{"formula": "ordered Hf0.5Zr0.5O2", "sg": "Pc, monoclinic", "case": "interstitial nitrogen, net spin 1 μB at charge +4 and 0 μB at charge +3, in a metastable form at charge +3", "xc": "HSE06 hybrid DFT", "remark": "one charge is never the lowest (negative U); an unsure charge correction; from an extrapolated curve; such barriers missed their lab check, and real ones can be far lower", "Marcus capture barrier (electron capture at charge +4) [eV]": 1.44}
{"formula": "sinoite (Si2N2O)", "case": "substitutional antimony impurity at the silicon site, net spin 0 μB at charge +1 and 1 μB at charge 0", "xc": "DD-r2SCAN", "remark": "other motions may carry the capture; such barriers missed their lab check, and real ones can be far lower", "Marcus capture barrier (electron capture at charge +1) [eV]": 0.57}
{"formula": "diamond-cubic Ge", "sg": "Fd-3m", "case": "P on Ge's site next to a vacancy of Ge, net spin 0 μB at charge -1 and 1 μB at charge -2", "xc": "HISS", "remark": "the spin is unsure; other motions may carry the capture; such barriers missed their lab check, and real ones can be far lower", "Marcus capture barrier (hole capture at charge -2) [eV]": 0.46}
{"formula": "4H-SiC", "case": "interstitial hydrogen next to interstitial oxygen, net spin 1 μB at charge 0 and 0 μB at charge -1, in a metastable form at charge 0", "xc": "r2SCAN meta-GGA", "remark": "one charge is never the lowest (negative U); from an extrapolated curve; such barriers missed their lab check, and real ones can be far lower", "Marcus capture barrier (electron capture at charge 0) [eV]": 1.67, "classical capture barrier from the configuration-coordinate curves (hole capture at charge -1) [eV]": 0.00, "Marcus capture barrier (hole capture at charge -1) [eV]": 0.00}
{"formula": "c-Si", "case": "interstitial fluorine next to interstitial oxygen, net spin 1 μB at charge 0 and 0 μB at charge -1, in a metastable form at charge 0", "xc": "HSE06 hybrid DFT", "remark": "one charge is never the lowest (negative U); from an extrapolated curve; such barriers missed their lab check, and real ones can be far lower", "Marcus capture barrier (electron capture at charge 0) [eV]": 0.16, "classical capture barrier from the configuration-coordinate curves (hole capture at charge -1) [eV]": 0.00, "Marcus capture barrier (hole capture at charge -1) [eV]": 0.01}
{"formula": "B1 MgO", "case": "substitutional cobalt impurity at the magnesium site, net spin 0 μB at charge +1 and 1 μB at charge 0, in a metastable form at charge 0", "xc": "DD-r2SCAN", "remark": "the spin is unsure; a lower electronic state was found; a real capture probably passes through an excited state; such barriers missed their lab check, and real ones can be far lower", "Marcus capture barrier (electron capture at charge +1) [eV]": 2.06, "classical capture barrier from the configuration-coordinate curves (hole capture at charge 0) [eV]": 0.27, "Marcus capture barrier (hole capture at charge 0) [eV]": 0.18}
{"formula": "corundum (Al2O3)", "case": "substitutional vanadium impurity at the aluminum site, net spin 1 μB at charge +1 and 2 μB at charge 0", "xc": "HISS", "remark": "such barriers missed their lab check, and real ones can be far lower", "Marcus capture barrier (hole capture at charge 0) [eV]": 0.45}
{"formula": "anatase TiO2", "case": "substitutional nitrogen impurity at the oxygen site, net spin 1 μB at charge +6 and 0 μB at charge +5, in a metastable form at charge +5", "xc": "r2SCAN meta-GGA", "remark": "it has rearranged away from the named sites; one charge is never the lowest (negative U); an unsure charge correction; from an extrapolated curve; such barriers missed their lab check, and real ones can be far lower", "Marcus capture barrier (electron capture at charge +6) [eV]": 0.00}